vdW-DF-cx predicts that solid hydrogen peroxide (HO) (space group P41212) (at 2 GPa) (remark: without LO-TO splitting) has a top zone-centre optical mode of 2762 cm⁻¹. DFT-PBEsol gives In₂Al₂P₃As (space group No. 160) (+1% uniaxial strain along [0001]) (remark: without LO-TO splitting) a top zone-centre optical mode of 429 cm⁻¹. r2SCAN+D3(BJ) gives Pt₅Se₆Te₄ (space group No. 156) (at 0.5 GPa) (remark: without LO-TO splitting) a top zone-centre optical mode of 208 cm⁻¹. SevenNet-l3i5 (machine-learned potential) predicts that W₃Mo (space group No. 65) (on the lattice of W3Cr) (remark: without LO-TO splitting) has a top zone-centre optical mode of 231 cm⁻¹.